Calculated properties

Compound; Case; Theory; Remark; Result
clean Ru(0001) surface; "reaction [C4H7O]* + Hf(MeCp)2Me(OMe) → Me* + [C4H7O]Hf(MeCp)2(OMe)* (Hf(MeCp)2Me(OMe) = methoxo(methyl)bis(methylcyclopentadienyl)hafnium) at a full inhibitor layer of butanal (bound by butanal → C4H7O* + ½ H2; 3.8 per nm²), less one molecule per cell,, A = 1.57 nm² per cell"; rev-vdW-DF2//r2SCAN+rVV10; not checked against measurements; reaction energy (from the separated reactants to the adsorbed products) -1.33 eV
a-InGaZnO4 (cooling rate 270 K/ps); "Ga atom (bonded to 4 O; 1.55 Å from the defect) at an O vacancy (charge +2; the missing O was bonded to 1 In and 2 Ga; nearest metals Ga at 1.6 Å, Ga at 2.1 Å, In at 2.3 Å, In at 3.3 Å and Zn at 3.6 Å)"; r2SCAN meta-GGA; "not checked against measurements; a learned potential made the glass; includes a lasting rearrangement of the glass; without the cell's charged background, about 0.2 eV higher per unit of positive charge; with the core hole its sign may differ"; "initial-state Ga 1s binding-energy shift (relative to its element's mean in the defect-free film) 0.21 eV; initial-state Ga 1s binding-energy shift (relative to the same atom without the defect) 0.52 eV"